Computed values

With MACE-MPA-0 (machine-learned potential), we obtain for K₂TlAsCl₆ [R3] a lowest optical phonon at the zone centre (negative if imaginary) of 31.29 cm⁻¹. With PBEsol, we obtain for VAl₂ [Cmmm] a lowest optical phonon at the zone centre (negative if imaginary) of 194.2 cm⁻¹, an electron-phonon coupling constant λ of 0.349 and an electrons' mean free path at 300 K of 4.398 nm. Calculations on CsTiO₆I [P312] with r2SCAN+D3(BJ) yield a lowest optical phonon at the zone centre (negative if imaginary) of 58.67 cm⁻¹, a mean electronic relative permittivity of 3.331, a long-wavelength refractive index (mean over directions) of 1.825 and a birefringence (extraordinary less ordinary index) of -0.334. Calculations on ZnAl2O4 spinel [Fd-3m] with PET-OMAD-S (machine-learned potential) yield a lowest optical phonon at the zone centre (negative if imaginary) of 185.5 cm⁻¹. With PBEsol, we obtain for LiRuAs2O6 [R3] (remark: not the ground state) a lowest optical phonon at the zone centre (negative if imaginary) of 80.22 cm⁻¹. Calculations on Ti2BTe [R-3m] (on the lattice of Hf2BTe) with HSE06 yield a lowest optical phonon at the zone centre (negative if imaginary) of 75.04 cm⁻¹. With MACE-MPA-0 (machine-learned potential), we obtain for In3BN3P [P3m1] a lowest optical phonon at the zone centre (negative if imaginary) of 46.82 cm⁻¹. With PET-OMAD-S (machine-learned potential), we obtain for AuCu2VSe4 [P-42m] a lowest optical phonon at the zone centre (negative if imaginary) of 47.24 cm⁻¹. With PBEsol, we obtain for Rb2AgInF6 [Fm-3m] a lowest optical phonon at the zone centre (negative if imaginary) of -67.87 cm⁻¹. With r2SCAN+D3(BJ)-ATM, we obtain for KScSe2 [R-3m] (on the lattice of KScS2) a lowest optical phonon at the zone centre (negative if imaginary) of 149.6 cm⁻¹, a mean electronic relative permittivity of 6.280, a long-wavelength refractive index (mean over directions) of 2.506 and a birefringence (extraordinary less ordinary index) of -0.452. With PBEsol, we obtain for MgO (shear strain of +1.5% between the [001] and [110] directions) a lowest optical phonon at the zone centre (negative if imaginary) of 387.0 cm⁻¹. Calculations on L1₁-ordered PtCu (+4.5% (11-20) biaxial strain, out-of-plane dimension fixed) with HSE06 yield a lowest optical phonon at the zone centre (negative if imaginary) of 79.48 cm⁻¹.